Calculated properties

1. a-InGaZnO4 (cooling rate 270 K/ps), Ga atom (neighbours O at 1.86, 1.87, 1.88 and 1.89 Å; nearest metal Ga at 3.10 Å; 4.35 Å from the defect) at an O vacancy with one H 3.7 Å away (charge 0; as H on metal; the missing O was bonded to 2 In and 1 Ga; the metals nearest to the vacant site are In at 2.0 Å, Zn at 2.2 Å, Zn at 2.6 Å, Zn at 2.7 Å and Ga at 2.9 Å): LAK on r2SCAN geometries (remark: a learned potential made the glass; it may ionize in a larger cell) site-projected s spin magnetisation (PAW sphere) 0.002 electrons, spin-up minus spin-down p occupancy of the atom's PAW sphere 0.001 electrons, nd↑ − nd↓ in the atom's PAW sphere 0.000 electrons